First-principles data

When gaseous SnCl3(NC4H8) (name: trichloro(pyrrolidino)tin) is calculated with binary-encounter-Bethe (BEB) theory on G0W0 levels//ωB97X-D3(BJ) (remark: not checked against measurements), the total electron-impact ionization cross section at 10 eV is 0.0977 Å², the total electron-impact ionization cross section at 12 eV is 0.407 Å², the total electron-impact ionization cross section at 15 eV is 3.46 Å², the total electron-impact ionization cross section at 20 eV is 9.63 Å², the total electron-impact ionization cross section at 30 eV is 18.3 Å² and the total electron-impact ionization cross section at 50 eV is 25.2 Å².
We ran binary-encounter-Bethe (BEB) theory on G0W0 levels//ωB97X-D3(BJ) on gaseous MgI(NH2) (name: amidoiodomagnesium) (remark: not checked against measurements) and found that its total electron-impact ionization cross section at 10 eV is 0.188 Å², its total electron-impact ionization cross section at 12 eV is 1.54 Å², its total electron-impact ionization cross section at 15 eV is 3.69 Å², its total electron-impact ionization cross section at 20 eV is 6.51 Å², its total electron-impact ionization cross section at 30 eV is 9.70 Å² and its total electron-impact ionization cross section at 50 eV is 11.4 Å².